Calculated properties

SevenNet-0+D3(BJ) (machine-learned potential) predicts that rhombohedral Mg2HfSiO6 in R3, rhombohedral has a lowest optical phonon at the zone centre (negative if imaginary) of 168.6 cm⁻¹.